First-principles data

clean Ge(001)-(2×1), reaction GeH4(g) → GeH3* + H* (dissociative adsorption) at the two atoms of one dimer (bare Ge and bare Ge), in-plane supercell area 2.56 nm²
functional: r2SCAN+rVV10
transition-state interatomic distance of the Ge–Ge bond made in the reaction: 2.88 Å
d(H–Ge) at the TS (bond formed): 1.69 Å
TS bond length of the Ge–H bond that is cleaved: 1.83 Å
lower bound on the imaginary frequency of the transition state: 302 cm-1